crystal  space group  case  functional  volume [A^3/atom]
HgCsSb  P6_3/mmc, hexagonal  -  PBE+D3(BJ)  38.6
Hf2Si6C5Ge3  P3m1, trigonal  -  rev-vdW-DF2  14.5
Au8Ca3  Im-3m, cubic  -  DFT (r2SCAN)  22.4
AlB7N8  Pmm2  at 1 GPa  PBE+D3(BJ)  9.4
RuIrNiCu  Pmm2  -1% uniaxial strain along [100]  PET-OMat-S (machine-learned potential)  12.9
MoNbN2  P3m1, trigonal  at 4 GPa  MACE-MPA-0 (machine-learned potential)  12.3
VNb4Ta3N8  Cm, monoclinic  +2.4% biaxial strain in the (001) plane  DFT (r2SCAN)  11.0
hexagonal Co2Ge  P6_3/mmc, hexagonal  at 4.5 GPa  DFT (r2SCAN)  11.0